| Compound | Symmetry | Case | Method | Density of states within about 0.4 eV of the Fermi energy [states/eV per atom] |
|---|---|---|---|---|
| Zr₃NiCu₂Al₃ | P31m, No. 157 | neutral Cu on the Zr site, supercell of 27 atoms | r2SCAN | 0.540 |